DFT results

r2SCAN predicts that the (1 1 0) surface of tetragonal YAg8 intermetallic (No. 139) (6.2 Å thick) has an average nearest-neighbour interatomic distance of 2.919 Å, a slab thickness d between the centres of the outermost atoms of 4.274 Å and a minimum interatomic distance of 2.881 Å. r2SCAN gives the (1 1 0) surface of tetragonal Ni3CuAl2 intermetallic (No. 123) (6.1 Å thick) an average nearest-neighbour interatomic distance of 2.396 Å, a slab thickness d between the centres of the outermost atoms of 4.285 Å and a minimum interatomic distance of 2.338 Å. r2SCAN predicts that the (0001) surface of hexagonal V3Zn3Al intermetallic (No. 176) (4.3 Å thick) has an average nearest-neighbour interatomic distance of 2.552 Å, a slab thickness d between the centres of the outermost atoms of 2.716 Å and a minimum interatomic distance of 2.441 Å. HSE06 gives the (11-20) surface of hexagonal potassium scandium oxide (KScO2) (No. 194) (4.8 Å thick) an average nearest-neighbour interatomic distance of 2.144 Å, a slab thickness d between the centres of the outermost atoms of 4.400 Å and a minimum interatomic distance of 1.970 Å. r2SCAN gives the (1 0 0) surface of tetragonal BaCaLa intermetallic (No. 129) (5.9 Å thick) an average nearest-neighbour interatomic distance of 3.675 Å, a slab thickness d between the centres of the outermost atoms of 4.280 Å and a minimum interatomic distance of 3.275 Å. PBEsol predicts that quaternary Heusler MnRhCoSn (1 1 0) (No. 216) (6.4 Å thick) has an average nearest-neighbour interatomic distance of 2.522 Å, a slab thickness d between the centres of the outermost atoms of 4.734 Å and a minimum interatomic distance of 2.401 Å. HSE06+D3 predicts that a sheet of ScInS3 (Cmc21) (2 layers) has an average nearest-neighbour interatomic distance of 2.466 Å, a thickness excluding van der Waals radii of 16.95 Å and an avg. interlayer spacing of 9.730 Å. r2SCAN gives the (11-20) surface of YPd2ZnGa2 (P-3m1) (8.5 Å film) an average nearest-neighbour interatomic distance of 2.606 Å, a slab thickness d between the centres of the outermost atoms of 6.745 Å and a minimum interatomic distance of 2.461 Å. r2SCAN predicts that the (0 1 0) surface of orthorhombic hafnium chromium silicide (HfCrSi) (No. 62) (6.8 Å thick) has an average nearest-neighbour interatomic distance of 2.400 Å, a slab thickness d between the centres of the outermost atoms of 5.524 Å and a minimum interatomic distance of 2.191 Å. r2SCAN predicts that the (1 0 1) surface of tetragonal lanthanum cobalt antimonide (LaCoSb2) (No. 129) (4.0 Å thick) has an average nearest-neighbour interatomic distance of 2.673 Å, a slab thickness d between the centres of the outermost atoms of 3.641 Å and a minimum interatomic distance of 2.495 Å. PBEsol gives a slab model of the (101) surface of Pd2AgCu3 intermetallic (~8 Å thick ({310} of the parent cubic lattice), outermost Cu replaced by Au) an average nearest-neighbour interatomic distance of 2.565 Å, a thickness excluding van der Waals radii of 7.946 Å and a separation between a replacement atom and the closest atom in the rest of the thin film of 2.686 Å. r2SCAN predicts that the (1 1 0) surface of tetragonal PdCuZnAl intermetallic (No. 99) (12.9 Å thick) has an average nearest-neighbour interatomic distance of 2.530 Å, a slab thickness d between the centres of the outermost atoms of 10.82 Å and a minimum interatomic distance of 2.492 Å. r2SCAN gives orthorhombic LaCN2F (1 0 0) (No. 63) (5.8 Å thick) an average nearest-neighbour interatomic distance of 1.681 Å, a slab thickness d between the centres of the outermost atoms of 3.984 Å and a minimum interatomic distance of 1.219 Å. PBEsol gives a (010) film of LuYO4 (about 7 Å thick (on the ordered crystal's own axes), with Sc for the outermost Lu) an average nearest-neighbour interatomic distance of 1.882 Å, a thickness excluding van der Waals radii of 5.449 Å and a separation between a replacement atom and the closest atom in the rest of the thin film of 2.014 Å. r2SCAN predicts that tetragonal PbClI (1 0 0) (No. 129) (14.2 Å thick) has an average nearest-neighbour interatomic distance of 2.894 Å, a slab thickness d between the centres of the outermost atoms of 13.26 Å and a minimum interatomic distance of 2.708 Å. r2SCAN predicts that the (1 0 0) surface of tetragonal ZrMo4 intermetallic (No. 87) (10.7 Å thick) has an average nearest-neighbour interatomic distance of 2.661 Å, a slab thickness d between the centres of the outermost atoms of 9.370 Å and a minimum interatomic distance of 2.543 Å. PBEsol predicts that the (11-20) surface of rhombohedral Ru5Co2 intermetallic (No. 166) (4.0 Å thick) has an average nearest-neighbour interatomic distance of 2.413 Å, a slab thickness d between the centres of the outermost atoms of 2.451 Å and a minimum interatomic distance of 2.186 Å. r2SCAN predicts that the (001) surface of TaRhP (Pnma) (7.1 Å film) has an average nearest-neighbour interatomic distance of 2.422 Å, a slab thickness d between the centres of the outermost atoms of 5.651 Å and a minimum interatomic distance of 2.293 Å. PBEsol predicts that a slab model of the (001) surface of yttrium aluminum selenide (Y3AlSe2) (approximately 13 Å thick, indexed in the ordered unit cell, with Sc on the outermost Y sites) has an average nearest-neighbour interatomic distance of 2.787 Å, a thickness excluding van der Waals radii of 10.57 Å and a separation between a replacement atom and the closest atom in the rest of the thin film of 2.704 Å. HSE06 predicts that monoclinic Ga2Al2AsSb3 (0 1 0) (No. 8) (4.3 Å thick) has an average nearest-neighbour interatomic distance of 2.511 Å, a slab thickness d between the centres of the outermost atoms of 2.850 Å and a minimum interatomic distance of 2.391 Å. HSE06 predicts that the (0 0 1) surface of orthorhombic rubidium sodium gold oxide (RbNa2AuO2) (No. 58) (10.1 Å thick) has an average nearest-neighbour interatomic distance of 2.228 Å, a slab thickness d between the centres of the outermost atoms of 8.047 Å and a minimum interatomic distance of 1.995 Å. HSE06 predicts that the (0 0 1) surface of orthorhombic rubidium lithium bromide (RbLiBr2) (No. 71) (7.7 Å thick) has an average nearest-neighbour interatomic distance of 2.769 Å, a slab thickness d between the centres of the outermost atoms of 5.842 Å and a minimum interatomic distance of 2.510 Å. HSE06+D3 gives an ultrathin sheet of monoclinic Sn4GeSe10 (No. 12) (2 monolayers) an average nearest-neighbour interatomic distance of 2.645 Å, a thickness excluding van der Waals radii of 9.563 Å and an avg. interlayer spacing of 6.364 Å. r2SCAN predicts that the (1 1 0) surface of tetragonal RuNiCuAl2 intermetallic (No. 107) (8.4 Å thick) has an average nearest-neighbour interatomic distance of 2.457 Å, a slab thickness d between the centres of the outermost atoms of 6.403 Å and a minimum interatomic distance of 2.357 Å. r2SCAN predicts that the (1 0 1) surface of tetragonal iron cobalt nitride (Fe6Co2N) (No. 139) (12.3 Å thick) has an average nearest-neighbour interatomic distance of 2.043 Å, a slab thickness d between the centres of the outermost atoms of 11.17 Å and a minimum interatomic distance of 1.820 Å. r2SCAN predicts that the (11-20) surface of CoCu2Al4 (R-3m) (5.5 Å film) has an average nearest-neighbour interatomic distance of 2.451 Å, a slab thickness d between the centres of the outermost atoms of 4.288 Å and a minimum interatomic distance of 2.400 Å. r2SCAN gives the (0001) surface of IrPd3As8 (R-3) (3.5 Å film) an average nearest-neighbour interatomic distance of 2.538 Å, a slab thickness d between the centres of the outermost atoms of 1.608 Å and a minimum interatomic distance of 2.511 Å. r2SCAN predicts that the (1 0 1) surface of tetragonal Ba3Sr4 intermetallic (No. 139) (9.5 Å thick) has an average nearest-neighbour interatomic distance of 4.189 Å, a slab thickness d between the centres of the outermost atoms of 8.915 Å and a minimum interatomic distance of 4.095 Å. r2SCAN gives the (1 0 0) surface of tetragonal Zr6AuAg intermetallic (No. 139) (4.5 Å thick) an average nearest-neighbour interatomic distance of 2.863 Å, a slab thickness d between the centres of the outermost atoms of 2.853 Å and a minimum interatomic distance of 2.747 Å. HSE06 gives the (0 0 1) surface of monoclinic lead palladium chloride (Pb2PdCl6) (No. 14) (16.1 Å thick) an average nearest-neighbour interatomic distance of 2.497 Å, a slab thickness d between the centres of the outermost atoms of 14.71 Å and a minimum interatomic distance of 2.297 Å. r2SCAN predicts that the (11-20) surface of rhombohedral AgRu intermetallic (No. 166) (5.4 Å thick) has an average nearest-neighbour interatomic distance of 2.595 Å, a slab thickness d between the centres of the outermost atoms of 4.352 Å and a minimum interatomic distance of 2.474 Å. r2SCAN predicts that the (1 0 0) surface of tetragonal MgSc2Sn2 intermetallic (No. 127) (3.7 Å thick) has an average nearest-neighbour interatomic distance of 3.011 Å, a slab thickness d between the centres of the outermost atoms of 2.481 Å and a minimum interatomic distance of 2.981 Å.